First-principles data

DD-PBE0 on HSE06 geometries predicts that the F–H complex (F_O–H_i) in alpha-quartz silica (charge -1, spin 1/2, about C1 symmetry, nucleus: Si with 1 H at 1.63 Å, 3 O at 1.67 to 1.71 Å, 1 F at 1.68 Å and 1 Si at 2.58 Å, 2.58 Å from the atom with the most spin) (remark: this charge is never the stable one; the isotropic part lacks core polarization) has a ²⁹Si isotropic hf coupling (A_xx + A_yy + A_zz)/3 of 30.0 MHz and a ²⁹Si dipolar hyperfine coupling T (A∥ = a_iso + 2T) of -9.02 MHz. PBEsol on HSE06 geometries gives the Ge–H complex (Ge_Si–H_i) in Si (silicon) (charge 0, spin 1/2, about C3v symmetry, nucleus: Si with 1 H at 1.58 Å and 3 Si at 2.32 Å, 3.29 Å from the atom with the most spin) (remark: this charge is never the stable one; probably depends on the cell's size; the isotropic part lacks core polarization) a ²⁹Si isotropic hf coupling (A_xx + A_yy + A_zz)/3 of -59.7 MHz and a ²⁹Si dipolar hyperfine coupling T (A∥ = a_iso + 2T) of -13.9 MHz. r2SCAN on HSE06 geometries predicts that Hf-site Ge in hafnon (hafnium silicate) (charge -1, spin 1/2, about C2v symmetry, nucleus: Si with 4 O at 1.62 to 1.63 Å, 3.5 Å from the atom with the most spin, mean of 2 alike) (remark: this charge is never the stable one; the isotropic part lacks core polarization) has a ²⁹Si isotropic hf coupling (A_xx + A_yy + A_zz)/3 of -20.6 MHz and a ²⁹Si dipolar hyperfine coupling T (A∥ = a_iso + 2T) of -1.93 MHz. r2SCAN on HSE06 geometries gives the N–F complex (N_C–F_i) in 4H-silicon carbide (4H polytype, charge +1, spin 1/2, on the quasi-cubic site of C, about Cs symmetry, nucleus: Si with 1 N at 1.79 Å and 3 C at 1.86 to 1.88 Å, 1.79 Å from the atom with the most spin, mean of 2 alike) (remark: this charge is never the stable one; the isotropic part lacks core polarization) a ²⁹Si isotropic hf coupling (A_xx + A_yy + A_zz)/3 of 9.88 MHz and a ²⁹Si dipolar hyperfine coupling T (A∥ = a_iso + 2T) of -0.94 MHz. r2SCAN on HSE06 geometries gives the vacancy–F complex (V_Ge–F_i) in zinc-blende Si0.5Ge0.5 [No. 216] (an ordered alloy, charge -2, spin 1/2, about Cs symmetry, nucleus: Si with 4 Ge at 2.40 to 2.42 Å, 6.27 Å from the atom with the most spin, mean of 2 alike) (remark: the isotropic part lacks core polarization) a ²⁹Si isotropic hf coupling (A_xx + A_yy + A_zz)/3 of -16.3 MHz and a ²⁹Si dipolar hyperfine coupling T (A∥ = a_iso + 2T) of -2.23 MHz. PBEsol on HSE06 geometries gives a N-on-O antisite defect in sinoite (disilicon dinitride oxide) (charge 0, spin 1/2, about Cs symmetry, nucleus: Si with 4 N at 1.70 to 1.72 Å, 1.7 Å from the atom with the most spin, mean of 2 alike) (remark: the isotropic part lacks core polarization) a ²⁹Si isotropic hf coupling (A_xx + A_yy + A_zz)/3 of 25.9 MHz and a ²⁹Si dipolar hyperfine coupling T (A∥ = a_iso + 2T) of -1.00 MHz. DD-PBE0 on HSE06 geometries gives Si-site Ge in beta-silicon nitride (charge -1, spin 1/2, about Cs symmetry, nucleus: Si with 4 N at 1.73 to 1.74 Å, 4.51 Å from the atom with the most spin) (remark: this charge is never the stable one; the isotropic part lacks core polarization) a ²⁹Si isotropic hf coupling (A_xx + A_yy + A_zz)/3 of -18.9 MHz and a ²⁹Si dipolar hyperfine coupling T (A∥ = a_iso + 2T) of -0.91 MHz.